First-principles data

crystal; system; method; remark; result
COH adsorbed on Ru(0001) with an O precoverage of 9.8 nm⁻²; surface cell area 1.02 nm²; RPBE//rev-vdW-DF2; the same calculation in rev-vdW-DF2 missed its lab check on clean surfaces; "formation energy taking CH4(g), H2O(g) and H2(g) as reference states 2.03 eV; ΔΔE_ads vs. clean surface (positive = weaker binding) 0.55 eV"
SiBr2I* on TiSi2(131) (C54 phase, Si/Ti termination, cell with a < b < c); -; r²SCAN+rVV10//rev-vdW-DF2; "the same calculation in rev-vdW-DF2 missed its lab check; some starts fell apart, so it may be short-lived"; ΔE_f [HBr(g)/SiH4(g)/HI(g)/H2(g) reference] -4.85 eV
Cl occupying the oxygen site in a-InGaZnO4; O position with an original first shell of Ga at 1.82 Å, Zn at 2.01 Å and In at 2.11 Å, E_C − E_F = 0, w.r.t. ½Cl2 and ½O2; DD-PBE0; "a learned potential made the glass; not checked against measurements; one site in one model"; E_form, charge state +1 2.27 eV
Mo(NH2)Br adsorbed on the Mo/N-terminated (001) surface of β-Mo2N; -; optB88-vdW//rev-vdW-DF2; "the same calculation in rev-vdW-DF2 missed its lab check; the program warned about an electronic state"; energy of formation from Mo(s), HBr(g), NH3(g) and H2(g) -2.41 eV
Rh(CO)3 on the (111) surface of rhodium; -; optB88-vdW//rev-vdW-DF2; the same calculation in rev-vdW-DF2 missed its lab check; energy of formation from Rh(s), CH4(g), H2O(g) and H2(g) 3.19 eV
Mo(CH3NCH2)(N(CH3)2)3 adsorbed on Mo(110); -; rev-vdW-DF2; this method missed its lab check; energy of formation from Mo(s), CH4(g), NH3(g) and H2(g) 4.69 eV
hydrogen interstitial close to the amorphous HfO2/amorphous InGaZn4O7 interface; 6.4 Å from interface 2 in a-InGaZn4O7, bonded to 1 O for q = +1 and to 1 Ga for q = -1, E_F at the VBM of a-InGaZn4O7, relative to H2 molecules; HISS; "one site in one model; not checked against measurements"; "E_form(q = +1) -3.46 eV; E_form(q = 0) 2.69 eV; E_form(q = -1) 4.81 eV"
O interstitial in amorphous In-Ga-Zn-O (In:Ga:Zn = 1:3:2); at a site where it rests at charge 0 as a peroxide ion, with O bonded to Ga at 1.96 Å, Zn at 2.13 Å, and O bonded to Ga at 1.94 Å, Ga at 2.19 Å, Fermi level at the conduction band minimum, against ½O2; HSE06 (relaxed in HSE06); "a learned potential made the glass; not checked against measurements, and a related check on crystals missed; one site in one model"; "E_form, charge state 0 0.60 eV; E_form, charge state -1 -0.03 eV; E_form, charge state -2 -1.55 eV"
CHCCCHCHC adsorbed on Ir(211); -; RPBE//rev-vdW-DF2; the same calculation in rev-vdW-DF2 missed its lab check; formation energy (reference species: CH4(g), H2(g)) 7.71 eV
CH2C adsorbed on Co/Si-terminated CoSi(100); -; rev-vdW-DF2; this method missed its lab check; formation energy (reference species: CH4(g), H2(g)) 2.39 eV
MoH adsorbed on Si-terminated Mo3Si(110); -; r²SCAN+rVV10//rev-vdW-DF2; the same calculation in rev-vdW-DF2 missed its lab check; formation energy relative to Mo(s) and H2(g) 0.79 eV
Ta(CH3O)(NH) on N-terminated ε-TaN(10-11); -; RPBE//rev-vdW-DF2; the same calculation in rev-vdW-DF2 missed its lab check; ΔE_form, energy zero set by solid Ta and CH4, H2O, NH3 and H2 gases -1.04 eV
Pt(CH3)(CO)2 adspecies on the Si-terminated (011) surface of PtSi (cell axes b < a < c); -; RPBE//rev-vdW-DF2; the same calculation in rev-vdW-DF2 missed its lab check; energy of formation from Pt(s), CH4(g), H2O(g) and H2(g) 4.65 eV
Cu adatom on fcc Cu(110); non-reconstructed surface; DFT (PBEsol); not checked against measurements; E_f (relative to bulk) 0.41 eV
Ti(cyclo[CCHCHCHCHCH])(C6H6) adsorbed on N/Ti-terminated TiN(100); -; optB88-vdW//rev-vdW-DF2; the same calculation in rev-vdW-DF2 missed its lab check; formation energy with Ti(s), CH4(g) and H2(g) as reference states 11.09 eV
COOH adsorbed on the Al-terminated θ-CuAl2(001) surface; -; RPBE//rev-vdW-DF2; the same calculation in rev-vdW-DF2 missed its lab check; formation energy taking H2O(g), CH4(g) and H2(g) as reference states 1.77 eV
SiHF2 adsorbed on Co/Si-terminated CoSi2(110); -; rev-vdW-DF2; this method missed its lab check; formation energy taking HF(g), SiH4(g) and H2(g) as reference states -3.35 eV
SiCl2OCH(CH2N(CH3)2)(CH3) on NiSi(111) with mixed Ni–Si termination; -; optB88-vdW//rev-vdW-DF2; the same calculation in rev-vdW-DF2 missed its lab check; formation energy (against CH4(g), NH3(g), H2O(g), SiH4(g), HCl(g) and H2(g)) -0.13 eV
CH3CCHC(CH3)O adsorbed on the Al/Ir-terminated IrAl(110) surface; -; rev-vdW-DF2; this method missed its lab check; formation energy taking CH4(g), H2O(g) and H2(g) as reference states 3.98 eV
near-interfacial V_O in a stack of nitrided SiO2 on the polar basal planes of 4H-SiC; 5.5 Å into the amorphous SiO2 from interface 1, the Si face, (0001), of 4H-SiC against nitrided SiO2, at a site bonded to 2 Si, Fermi level at the VBM of 4H-SiC, against O2 molecules; r2SCAN meta-GGA; "one site in one model; not converged with the cell's size; not checked against measurements"; "E_form(q = +2) 6.34 eV; E_form(q = +1) 6.87 eV"
interstitial molecular O2 in amorphous indium gallium oxide (In:Ga = 1:2); void-adjacent site, q = 0 geometry: triplet O2, d(O–In) = 2.61 Å, no metal bond on the second O, E_F = E_CBM, referenced to gas-phase O2; HSE06 hybrid DFT; "a learned potential made the glass; not checked against measurements, and a related check on crystals missed; without dispersion; one site in one model"; "E_form, charge state 0 0.99 eV; E_form, charge state -1 0.21 eV; E_form, charge state -2 -0.38 eV"
cyclo[C(CH2CH3)(SiH)CHCHCHCH] adsorbate on the Ni-terminated δ-Ni2Si(100) facet (axes b < a < c); -; r²SCAN+rVV10//rev-vdW-DF2; the same calculation in rev-vdW-DF2 missed its lab check; formation energy taking CH4(g), SiH4(g) and H2(g) as reference states 5.13 eV
one F atom replacing one O atom in amorphous In-Ga oxide (In:Ga atomic ratio 1:1); O site originally coordinated by Ga (2.02 Å) and three In (2.09, 2.17, 2.33 Å), E_F at the CBM, referenced to ½F2 and ½O2; DD-PBE0; "a learned potential made the glass; not checked against measurements; one site in one model"; E_form, charge state +1 0.01 eV
Zn_Al near the a-Al2O3/a-InGaZn4O7 interface; 5.2 Å into the amorphous Al2O3 from interface 1, at a site bonded to 4 O, Fermi level at the VBM of amorphous InGaZn4O7, against hcp Zn and fcc Al; r2SCAN meta-GGA; "one site in one model; not checked against measurements"; "E_form(q = 0) 5.59 eV; E_form(q = -1) 5.75 eV"